According to HSE06 on r2SCAN+rVV10 geometries, layered hexagonal phase of AlN containing magnesium at 16.7% and titanium at 16.7% of the cation sites, constrained to stay flat (clamped to the wurtzite phase's (0001) plane at -1% biaxial strain, one quasi-random Al32Mg8Ti8N48 cell) (remark: this method missed its lab check) has a computed band gap (counting any defect levels) of 1.47 eV.
At the r2SCAN+rVV10 level, AlN (wurtzite), In content 4.17% and Gd content 4.17% of cation sites (stress-free, one quasi-random Al44In2Gd2N48 cell, uniform polarization reversal through the layered hexagonal structure) (remark: not checked against measurements) shows a polarization switching barrier of 249.0 meV per formula unit, an E_reversed − E_initial (dopants fixed in place) of 2.0 meV per formula unit and a spontaneous polarization Ps (half the switched charge along c) of 129.9 μC/cm2.
According to DD-RSH-CAM, Mn_Zr in ZrHfO₄ (space group P2₁, no. 4) (an ordered alloy) has a shortest Mn–O bond length, q = +1 of 1.86 Å, a manganese displacement from the lattice site in the +1 charge state of 0.42 Å, a shortest Mn–O bond length, q = 0 of 1.86 Å, a manganese displacement from the lattice site in the 0 charge state of 0.31 Å, a shortest Mn–O bond length, q = -1 of 1.92 Å and a manganese displacement from the lattice site in the -1 charge state of 0.24 Å.
At the r2SCAN+rVV10 level, the reaction O-GaEt2* + O3 → O-GaEt(OOOEt)* (oxidant's insertion; following O-H* + GaEt3 → O-GaEt2* + C2H6; the grafted Ga is bonded to one O and one OH of the surface) on α-cristobalite SiO₂(101) with 4.9 Q3 silanols (single Si-OH) per nm² (1.63 nm² cell) (remark: the saddle covers only a later part of the step) shows a qB(reacting Ga, TS) of 1.68 e and a qB(reacting C, TS) of -0.10 e.